r2SCAN+rVV10 with HSE06 band edges predicts that Ge vacancy in Rb3GePSe7 (space group P-1) (in the growth that favours it most) (remark: further charges may be stable) has a formation energy with Fermi level in mid gap of 0.94 eV.